First-principles data

1. Ir1 Ni3 in No. 44: r2SCAN meta-GGA states at Fermi level with spin-orbit coupling 1.34 per eV per atom, cohesive energy with spin-orbit coupling 4.99 eV/atom
2. Ag1 Co1 F6 In1 in No. 163: r2SCAN+U shifted to the HSE06 gap onset of direct absorption at 1 per μm 4.16 eV, calculated onset above band gap 0.77 eV, onset of direct absorption at 10 per μm 5.97 eV, direct absorption at 589 nm 0.00 per μm, efficiency of an ideal solar cell 0.5 μm thick by direct absorption 0.1 %
3. Au3 Ca2 Ga4 Zn1 in No. 115: r2SCAN meta-GGA colour CIELAB (L*) 85, colour CIELAB (a*) -5, colour CIELAB (b*) 6, colour CIELAB (C*) 8
4. F6 La1 Ti1 in No. 71: r2SCAN+U electrons per atom (filled shells, F 2p) 5.5, band centre from the valence band top (filled shells, F 2p) -5.70 eV
5. Li1 Pt2 in No. 227: r2SCAN meta-GGA field gradient Vzz (Li) 0.00 ×10²¹ V/m²
6. Mn1 O8 Sr4 Ta1 in No. 65: r2SCAN+U shifted to the HSE06 gap calculated onset above band gap 0.47 eV, onset of direct absorption at 10 per μm 4.98 eV, direct absorption at 589 nm 0.00 per μm, efficiency of an ideal solar cell 0.5 μm thick by direct absorption 3.7 %
7. K3 Nb2 Se11 in No. 14: r2SCAN+rVV10 nearest neighbours (Nb–Se) 2.37 Å, nearest neighbours (Se–Se) 2.37 Å, nearest neighbours (K–Se) 3.26 Å
8. Fe3 Mg2 O8 in No. 12: r2SCAN+U magnetisation 0.17 T, spin polarisation at Fermi level 100 %